Compound, Space group, Theory, Modulus of elasticity in shear [GPa], Elastic modulus (E) [GPa]
Lu₂IrIn, "Fm3̄m, cubic", r2SCAN+rVV10, 38, 103
Ag₂HgSnTe₄, "I4̄2m, tetragonal", r2SCAN+rVV10, 13, 34
HfAu₂, "Immm, orthorhombic", r2SCAN, 42, 117
FeIn₇V₈O₂₈, "P1, triclinic", r2SCAN+U, 42, 114
Co₆GeB₂, "Immm, orthorhombic", r2SCAN, 109, 283
NaAg₇Cd₄Ge₄S₁₆, "P1, triclinic", r2SCAN, 15, 41
Tl₂Hg₃Se₄, "C2/c, monoclinic", r2SCAN+rVV10, 13, 34
Y₃ReC₃, "Cmcm, orthorhombic", r2SCAN+rVV10, 75, 189
La2Pt7Al12, P-6, r2SCAN, 55, 146
GdFe3(BO3)4, P3121, r2SCAN+U, 65, 173
Zr₂Zn₂In, "Cmmm, orthorhombic", r2SCAN, 66, 164
CdZnSi₂P₄, "I4̄, tetragonal", r2SCAN, 50, 126
Ba₅Bi₃O, "Pnma, orthorhombic", r2SCAN, 12, 32
Mg7Al22O40, Cm, r2SCAN, 107, 274
CoNb₄Se₈, "P6₃/mmc, hexagonal", r2SCAN, 49, 119
Ca₃MoO₆, "R3, rhombohedral", r2SCAN, 55, 142